Calculated properties

[DFT-r2SCAN] V2Ni3Ru3 in Pmmm: net magnetic moment μ = 0.00 μ_B/atom
[r²SCAN+U] BaMoF7 in P21/m: net magnetic moment μ = 0.11 μ_B/atom
[r²SCAN+rVV10] La6AlTe2 in P-62m: net magnetic moment μ = 0.16 μ_B/atom
[DFT-r2SCAN] VFe2Ni in P4/mmm: net magnetic moment μ = 0.70 μ_B/atom